First-principles data

SrB2O4 in Cccm / MACE-MPA-0 (machine-learned potential) / Voigt–Reuss–Hill shear modulus 51.31 GPa / VRH-averaged elastic modulus E 131.0 GPa / Voigt-Reuss-Hill Poisson ratio ν<sub>VRH</sub> 0.277 / v<sub>L</sub> (polycrystal) 6.708 km/s / v<sub>t</sub> (polycrystal) 3.727 km/s / Debye temperature Θ<sub>D</sub> from the average sound velocity 553.6 K